stannite-type Cu2HgSnSe4, neutral Cu vacancy (V(Cu)), 32-atom cell, from the pure elements / MACE-MPA-0 (machine-learned potential) / formation energy: 0.34 eV
MoP (P3m1), neutral P vacancy, 36-atom cell, P-rich / SevenNet-l3i5 (machine-learned potential) / formation energy: 2.30 eV